Calculated properties

the Ir-Ru-Rh-Pt compound IrRuRh3Pt2 in Cm was studied in vdW-DF-cx, where its volume equals 14 Å^3/atom.
Within LDA, substitutional In on the Zn site in Au-Zn compound Au7Zn in Fm-3m (1-in-4 replacement) is found to have an electronic DOS in a window of about ±0.4 eV centered on the Fermi energy of 0.324 states/eV per atom.
the Mg-Pt compound MgPt8 in I4/mmm was studied in r2SCAN, where its unit cell dimension a equals 8.349 angstrom, its lattice constant c equals 3.927 angstrom, its mass per unit volume equals 19.23 g/cm³, its avg. NN distance r_NN equals 2.750 angstrom and its minimum nearest-neighbour distance equals 2.742 angstrom.
Within HISS, a (010) slab of As4B2GaIn in P1 (slab thickness = 7.4 Å) (remark: doubtful: it includes the strain energy of another functional's geometry) is found to have a specific surface energy of 0.6 J m⁻².